DFT results

Formula	System	Functional	Remark	Result
α-cristobalite SiO2(101) surface with 4.9 single silanol groups per nm²	band of the torsion of OH bonded to Si (one mode per cell) at the reacting site before the step Hf-O-H* + InMe3 → Hf-O-InMe2* + CH4 (earlier: HfCl4 binds at O-H and loses Cl as HCl, then H2O replaces the grafted group's Cl with OH, releasing HCl (three times)), 1.6 nm² cell	GGA-PBEsol	not checked against measurements; rough, from few k-points	infrared intensity (per cell, summed over both in-plane directions) 77 km/mol
bare GaN(10-10)	band of the antisymmetric C-H stretch of CH3 bonded to N (the highest in wavenumber of 3 such; 2 modes per cell) at the reacting site after the step Hf(NMe2)4 → Hf(NMe2)3* + NMe2*, 1.0 nm² cell	GGA-PBEsol	not checked against measurements; the product may have lower forms	infrared intensity (per cell, field normal to the surface) 0.3 km/mol
clean Ru(0001) surface	band of the umbrella of CH3 bonded to C (2 modes per cell) at the reacting site after the step ZnEt2 → ZnEt* + Et*, 1.0 nm² cell	rev-vdW-DF2	not checked against measurements; the product may have lower forms	infrared intensity (per cell, field normal to the surface) 3.8 km/mol
bare Rh(111)	band of the symmetric Rh-C stretch of CH3 bonded to two Rh (one mode per cell) at the reacting site before the step Me* + H* → CH4 (earlier: CH4 dissociates at a bond to H), 1.0 nm² cell	r2SCAN+rVV10	not checked against measurements	infrared intensity (per cell, field normal to the surface) 0.4 km/mol
hydroxylated (-111) face of monoclinic-phase ZrO2 with bridge-bonded OH at an areal density of 4.5 nm⁻²	band of the bend of OH bonded to Hf and Zr (mixed with the Hf-O stretch of O bonded to Hf and Zr; bend of OH bonded to Zr; the 2nd highest in wavenumber of 3 such; one mode per cell) at the reacting site after the step O-HfCl3* + H2O → O-HfCl2(OH)* + HCl (earlier: HfCl4 binds at O-H and loses Cl as HCl), 1.3 nm² cell	GGA-PBEsol	not checked against measurements; the product may have lower forms	infrared intensity (per cell, field normal to the surface) 130 km/mol
(2×2)-O/Ir(111), 0.25 ML in fcc hollow sites	band of the bend of OH bonded to two Ir (mixed with the bend of CH bonded to two C and Ru; the higher in wavenumber of 2 such; one mode per cell) at the reacting site after the step RuCp2 → C10H9Ru* + H* (RuCp2 dissociates at a C-H bond of a ring), 1.0 nm² cell	rev-vdW-DF2	not checked against measurements; the product may have lower forms	infrared intensity (per cell, field normal to the surface) 3.3 km/mol
OH/H-terminated AlN(10-10) (one OH on each surface Al, one H on each surface N)	band of the bend of OH bonded to Al and Mo (mixed with the bend of NH bonded to three Al; one mode per cell) at the reacting site after the step O-H* + MoO2Cl2 → O-MoO2Cl* + HCl, 0.9 nm² cell	GGA-PBEsol	not checked against measurements; the product may have lower forms	infrared intensity (per cell, field normal to the surface) 8.9 km/mol
hydroxylated α-Al2O3(0001), with 15.3 bridging OH per nm²	band of the bend of OH bonded to Mo (one mode per cell) at the reacting site after the step O-MoCl4* + H2O → O-MoCl3(OH)* + HCl (earlier: MoCl5 binds at O-H and loses Cl as HCl), 1.4 nm² cell	r2SCAN+rVV10	not checked against measurements; the product may have lower forms	infrared intensity (per cell, field normal to the surface) 2.3 km/mol
clean Mo(110) surface	band of the umbrella of CH3 bonded to C (mixed with the C-C stretch of CH2 bonded to C and Ru; scissor of CH2 bonded to C and Ru; the lower in wavenumber of 2 such; one mode per cell) at the reacting site after the step Ru(dmbd)(CO)3 → Ru(dmbd)(CO)2* + CO* (dmbd = 2,3-dimethylbutadiene), 1.1 nm² cell	r2SCAN+rVV10	not checked against measurements; the product may have lower forms	infrared intensity (per cell, field normal to the surface) 0.0 km/mol
amorphous Si3N4 surface carrying 4.3 × 10¹⁴ NH2/cm² and 4.3 × 10¹⁴ NH/cm²	band of the rock of NH2 bonded to Si (the lower in wavenumber of 2 such; one mode per cell) at the reacting site after the step N-H* + HfCl4 → N-HfCl3* + HCl, 1.2 nm² cell	GGA-PBEsol	not checked against measurements; one small patch, and a learned potential made the glass; the product may have lower forms; rough, from few k-points	infrared intensity (per cell, summed over both in-plane directions) 34 km/mol
clean Ni(111) surface	band of the antisymmetric Mo-O stretch of O bonded to Mo and Ni (one mode per cell) at the reacting site after the step MoO2Cl2 → MoO2Cl* + Cl*, 0.8 nm² cell	GGA-PBEsol	not checked against measurements; the product may have lower forms	infrared intensity (per cell, field normal to the surface) 0.0 km/mol
amorphous InGaZnO4 with 6.9 OH per nm²	band of the skeletal bend at Si bonded to two C, N and O (mixed with the skeletal bend at N bonded to two C and Si; In-O stretch of OH bonded to Ga and In; one mode per cell) at the reacting site before the step O-H* + O-SiMe2(NMe2)* → (O)2SiMe2* + HNMe2 (earlier: SiMe2(NMe2)2 binds at O-H and loses NMe2 as HNMe2), 1.2 nm² cell	GGA-PBEsol	not checked against measurements; one small patch, and a learned potential made the glass; less sure, as it couples to atoms that were held	infrared intensity (per cell, field normal to the surface) 3.6 km/mol
Ge(100)-(2×1), with one OH and one H on each dimer, and every OH on the same side of the row	band of the Ge-O stretch of OH bonded to Ge (3 modes per cell) at the reacting site before the step O-H* + Hf(NEtMe)4 → O-Hf(NEtMe)3* + HNEtMe, 1.3 nm² cell	GGA-PBEsol	not checked against measurements; rough, from few k-points	infrared intensity (per cell, summed over both in-plane directions) 110 km/mol
bare GaAs(110)	band of the rock of CH3 bonded to Si (the highest in wavenumber of 3 such; 3 modes per cell) at the reacting site after the step SiMe3(NMe2) → SiMe3* + NMe2*, 1.4 nm² cell	rev-vdW-DF2	not checked against measurements; the product may have lower forms	infrared intensity (per cell, field normal to the surface) 44 km/mol
hydrogen-terminated silicon (100)-(2×1) with one hydrogen atom at each end of every dimer	band of the scissor of CH2 bonded to two C (one mode per cell) at the reacting site after the step Si-H* + Ru(EtCp)(dmpd) → Si-Ru(EtCp)* + Hdmpd (dmpd = 2,4-dimethylpentadienyl), 1.2 nm² cell	GGA-PBEsol	not checked against measurements; the product may have lower forms; rough, from few k-points	infrared intensity (per cell, summed over both in-plane directions) 6.1 km/mol
hydroxyl-terminated monoclinic HfO2(-111) with 2.3 terminal and 2.3 bridged OH per nm²	band of the skeletal bend at Hf bonded to six O (mixed with the In-O stretch of O bonded to two Hf and In; symmetric Hf-O stretch of O bonded to two Hf and In; one mode per cell) at the reacting site after the step O-H* + InMe3 → O-InMe2* + CH4, 1.3 nm² cell	rev-vdW-DF2	not checked against measurements; the product may have lower forms	infrared intensity (per cell, field normal to the surface) 130 km/mol